At the r²SCAN level, a Co_Pd center in cubic V2Pd (#227) (sublattice concentration 1/8) (remark: doubtful) shows a net spin moment of the cell of 3.537 μB.
According to rVV10, a neutral Ge interstitial in Ge2VF8 (C2/m) (33-atom cell) has a net spin moment of the cell of 5 μB and a largest spin moment on one atom of 1.426 μB.